NH2/NH-terminated β-Si3N4(0001) (6.0 NH2 nm⁻², 6.0 NH nm⁻²), band of the symmetric N-C stretch of CH3 bonded to N (one mode per cell) at the reacting site after the step N-H* + Mo(NtBu)2(NMe2)2 → N-Mo(NtBu)2(NMe2)* + HNMe2, in-plane cell area of 1.5 nm² | r2SCAN+rVV10 (remark: not checked against measurements; the product may have lower forms) | integrated IR absorption intensity per cell, polarised along the surface normal: 0.4 km/mol
pristine Mo(110), band of the antisymmetric deformation of CH3 bonded to In (2 modes per cell) at the reacting site after the step InMe3 → InMe2* + Me*, in-plane cell area of 1.1 nm² | rev-vdW-DF2 (remark: not checked against measurements; the product may have lower forms) | integrated IR absorption intensity per cell, polarised along the surface normal: 0.1 km/mol
α-cristobalite SiO2(101) with 4.9 single silanols per nm², band of the symmetric Si-C stretch of CH3 bonded to Si (mixed with the symmetric Si-O stretch of O bonded to two Si; one mode per cell) at the reacting site before the step O-SiMe3* + [AlMe2(OiPr)]2 → O-Al2Me3(OiPr)2* + SiMe4 (earlier: SiMe3(NMe2) binds at O-H and loses NMe2 as HNMe2), 1.6 nm² cell | rev-vdW-DF2 (remark: not checked against measurements; less sure, as it couples to atoms that were held) | integrated IR absorption intensity per cell, polarised along the surface normal: 4.4 km/mol
pristine Ru(0001), band of the torsion of CH3 bonded to three Ru (one mode per cell) at the reacting site after the step AlMe2(OiPr) → AlMe(OiPr)* + Me*, in-plane cell area of 1.0 nm² | DFT-PBEsol (remark: not checked against measurements; the product may have lower forms) | integrated IR absorption intensity per cell, polarised along the surface normal: 0.1 km/mol
Ge(100)-(2×1):H,OH (one of each per dimer, OH at the same end of every dimer in a row), band of the Ge-O stretch of O bonded to Ge and Hf (mixed with the Hf-O stretch of O bonded to Ge and Hf; the lower in wavenumber of 2 such; one mode per cell) at the reacting site after the step O-H* + Hf(NMe2)4 → O-Hf(NMe2)3* + HNMe2, in-plane cell area of 1.3 nm² | DFT-PBEsol (remark: not checked against measurements; another conformer than in r2SCAN+rVV10; the product may have lower forms) | integrated IR absorption intensity per cell, polarised along the surface normal: 0.2 km/mol
zinc-blende ZnS(110), with one H2S for each top Zn, a third of them split into SH and H, band of the S-H stretch of SH bonded to Zn (one mode per cell) at the reacting site before the step S-H* + HfCl4 → S-HfCl3* + HCl, 1.2 nm² cell | r2SCAN+rVV10 (remark: not checked against measurements) | integrated IR absorption intensity per cell, polarised along the surface normal: 0.1 km/mol
Si(100)-(2×1), with one H on each dimer atom, band of the C-C stretch of CH bonded to two C (mixed with the Si-C stretch of C bonded to two C and Si; bend of CH bonded to two C; the 4th highest in wavenumber of 4 such; one mode per cell) at the reacting site after the step Si-H* + SiPh(OMe)3 → Si-SiPh(OMe)2* + MeOH, 1.2 nm² cell | r2SCAN+rVV10 (remark: not checked against measurements; the product may have lower forms) | integrated IR absorption intensity per cell, polarised along the surface normal: 6.8 km/mol
bare amorphous InGaZnO4, band of the Ga-C stretch of CH3 bonded to Ga (one mode per cell) at the reacting site after the step AlMe2* → AlMe* + Me* (earlier: AlMe3 monomer dissociates at its bond to Me), 1.2 nm² cell | rev-vdW-DF2 (remark: not checked against measurements; one small patch, and a learned potential made the glass; the product may have lower forms) | integrated IR absorption intensity per cell, polarised along the surface normal: 3.3 km/mol
hydroxylated (-111) surface of monoclinic HfO2 with 2.3 terminal OH/nm² and 2.3 bridging OH/nm², band of the torsion of OH bonded to Hf (one mode per cell) at the reacting site before the step O-H* + Ru(EtCp)(dmpd) → O-Ru(EtCp)* + Hdmpd (dmpd = 2,4-dimethylpentadienyl), in-plane cell area of 1.3 nm² | r2SCAN+rVV10 (remark: not checked against measurements) | integrated IR absorption intensity per cell, polarised along the surface normal: 51 km/mol
pristine Ir(111), band of the antisymmetric Mo-F stretch of F bonded to Mo (the higher in wavenumber of 2 such; one mode per cell) at the reacting site after the step MoF6 → MoF5* + F*, in-plane cell area of 1.0 nm² | rev-vdW-DF2 (remark: not checked against measurements; the product may have lower forms) | integrated IR absorption intensity per cell, polarised along the surface normal: 10 km/mol
hydroxylated α-Al2O3(0001) (15.3 bridging OH/nm²), band of the O-H stretch of hydrogen-bonded OH bonded to two Al and Ru (the higher in wavenumber of 2 such; one mode per cell) at the reacting site after the step O-H* + Ru(EtCp)2 → O-Ru(EtCp)* + EtCpH, in-plane cell area of 1.4 nm² | DFT-PBEsol (remark: not checked against measurements; the product may have lower forms; rough, from few k-points) | IR intensity per cell summed over both in-plane directions: 730 km/mol
Si0.5Ge0.5(100), with OH on each dimer's Si and H on its Ge, on alternate sides of the row, band of the bend of OH bonded to Si (mixed with the Si-O stretch of OH bonded to Si; motion of the slab's own bonds; one mode per cell) at the reacting site before the step O-H* + MoO2Cl2 → O-MoO2Cl* + HCl, 1.2 nm² cell | DFT-PBEsol (remark: not checked against measurements; one random arrangement of the alloy) | integrated IR absorption intensity per cell, polarised along the surface normal: 2.6 km/mol